First-principles data

| compound | space group | case | theory | remark | log₁₀ cv for 50% C trapping at 100 °C (cv in vacancies per host atom) | log₁₀ cv for 50% C trapping at 400 °C (cv in vacancies per host atom) | log₁₀ cv for 50% C trapping at 800 °C (cv in vacancies per host atom) |
|---|---|---|---|---|---|---|---|
| TaN | P-6m2 | C trapped at a vacancy of N | r2SCAN | not checked against measurements | -129.1 | -71.2 | -44.4 |